Simulation summary

- orthorhombic hafnium(IV) oxide (HfO2) (No. 29), Sc-on-Hf substitution (Sc_Hf), charge +1, spin 1, about C1 symmetry, nucleus: Hf with 7 O at 2.02 to 2.25 Å, 2.25 Å from the atom with the most spin: hybrid DFT (HSE06) (remark: a lower, rearranged state exists; the electron may be partly the host's own; the isotropic part lacks core polarization) principal ¹⁷⁷Hf hyperfine value (smallest in size) -6.76 MHz, principal ¹⁷⁷Hf hyperfine value (middle in size) -7.53 MHz, principal ¹⁷⁷Hf hyperfine value (largest in size) -8.18 MHz
- chlorinated α-Al2O3(0001), with 5.1 terminal Cl and 5.1 bridging OH per nm², reaction O-H* + BCl3 → O-BCl2* + HCl (first ligand exchange), 1.37 nm² cell: transition-state theory on HSE06-D3(BJ)//r²SCAN+rVV10 (remark: r2SCAN+rVV10 missed its lab check on barriers) log10 of the rate of crossing the barrier in s⁻¹ (from the gas at 1 Torr, per free site, 100 °C) -17.5, log10 of the rate of crossing the barrier in s⁻¹ (from the gas at 1 Torr, per free site, 200 °C) -13.2, log10 of the rate of crossing the barrier in s⁻¹ (from the gas at 1 Torr, per free site, 300 °C) -10.3, log10 of the rate of crossing the barrier in s⁻¹ (from the gas at 1 Torr, per free site, 400 °C) -8.2, log10 of the rate constant of crossing the barrier in s⁻¹ (from the adsorbed state, 100 °C) -9.9, log10 of the rate constant of crossing the barrier in s⁻¹ (from the adsorbed state, 200 °C) -5.0
- 4H-SiC(000-1):H (one H per top C atom) following adsorption of 4.1 HCl per square nanometre, removal of one surface atom as SiCl3(g), surface unit cell of 0.98 nm²: rev-vdW-DF2//r²SCAN+rVV10 (remark: not checked against measurements; a rebuilt layer, which a real surface needn't reach; an upper bound; on the hexagonally stacked one of this polytype's two terraces) removal energy (at the easiest site found, with any ligands taken from the surface) 3.53 eV
- N_O near the a-Al2O3/a-In3GaZn2O8 interface, mixed Ga/Zn coordination (2 Ga, 1 Zn), 2.4 Å inside a-In3GaZn2O8 from interface 1: hybrid DFT (HSE06) (remark: one site in one model; a metastable level; the glass itself may hold the carrier; includes a wider rearrangement of the stack; not converged with the cell's size; this method missed its lab check; includes rebonding) mass-weighted displacement ΔQ between the charge states (+4/+3) 17.3 amu^½ Å
- extra oxygen atom in an interstitial position near the SiO2/SiC(11-20) boundary (4H polytype), amorphous SiO2 layer, 0.0 Å away from interface 1, bonded to 3 silicon atom(s) when the charge is +2 and 2 when it is -2: hybrid DFT (HSE06) (remark: one site in one model; the defect moves or rebonds away from this site; its depth differs with its charge; this method missed its lab check) isotropic C-13 hyperfine coupling of the atom with the most spin (charge state +1) 65.2 MHz
- Ag(111) (clean surface), ordered monolayer of the carboxylic acid C11H5F17O2 (R-COOH → RCOO* + ½ H2, R = 1H,1H,2H,2H-perfluorodecyl), surface density 3.47 molecules per nm², 1 in each cell: rev-vdW-DF2 (remark: this kind of calculation missed its lab check; such tilts were far too large) tilt of the tails from the surface normal 35 degrees
- MoO2(acac)2* → MoO(acac)2* + O* step on the (110) facet of Mo with a preadsorbed Al layer of 14.3 per nm², 1.75 nm² cell, acac: acetylacetonate: r²SCAN+rVV10//rev-vdW-DF2 (remark: the same calculation in rev-vdW-DF2 missed its lab check on clean surfaces' barriers; no saddle, as the path falls straight to the products; the top lies below the separated reactants or products) energy of the proposed path's top above the adsorbed reactant -0.04 eV, energy of the proposed path's top relative to the gas-phase reactant -6.04 eV
- hydroxylated h-La2O3(0001) with 10.0 OH nm⁻², C atom (in C9H24HfN3; bonded to 3 H and C; one of 3 alike) of the adsorbed product of the step O-H* + Hf(NEtMe)4 → O-Hf(NEtMe)3* + HNEtMe, surface concentration Γ = 0.83 nm⁻²: HSE06 ΔSCF on r²SCAN+rVV10 geometries (remark: not checked against measurements; one of several forms of this termination; the surface is metastable, as it has a lower form; the product may have lower forms; a little less sure, as it converged slowly) core-level C 1s binding-energy shift (relative to C bonded to 3 H and C in gaseous Hf(NEtMe)4) -1.23 eV